Computed values

At the HSE06 level, Tl3Mn2Cl2F5 [I4/mmm] shows a theoretical bandgap energy of 3.99 eV.

According to r²SCAN+rVV10, C<sub>36</sub>H<sub>30</sub>As<sub>2</sub>N<sub>2</sub>O<sub>4</sub>Pd [P-1, No. 2] has a theoretical bandgap energy of 2.99 eV.

According to HSE06, Au<sub>2</sub>YLaGe<sub>2</sub> [P3m1, No. 156] has a theoretical bandgap energy of 0.00 eV.

According to r2SCAN, AlIn<sub>8</sub>Ca<sub>2</sub> [P4/mmm, No. 123] has a theoretical bandgap energy of 0.00 eV.

According to HSE06, AgLaO [P4/nmm, No. 129] has a theoretical bandgap energy of 0.00 eV.

At the HSE06 level, C<sub>11</sub>H<sub>14</sub>ClNO [P-1, No. 2] shows a theoretical bandgap energy of 4.55 eV.

According to HSE06, VNaCl<sub>4</sub> [C2/c, No. 15] has a theoretical bandgap energy of 2.61 eV.

According to HSE06, Eu<sub>2</sub>SAt<sub>2</sub> [R-3m, No. 166] has a theoretical bandgap energy of 1.50 eV.

At the r2SCAN level, OsYGeSi [P2<sub>1</sub>/m, No. 11] shows a theoretical bandgap energy of 0.00 eV.

At the HSE06 level, Sr<sub>3</sub>As<sub>2</sub>O<sub>8</sub> [P2<sub>1</sub>/c, No. 14] shows a theoretical bandgap energy of 5.74 eV.

According to HSE06, OsOBrCl [Imm2, No. 44] has a theoretical bandgap energy of 1.83 eV.

At the HSE06 level, In<sub>2</sub>Ba<sub>3</sub>Ge<sub>2</sub> [Immm, No. 71] shows a theoretical bandgap energy of 0.00 eV.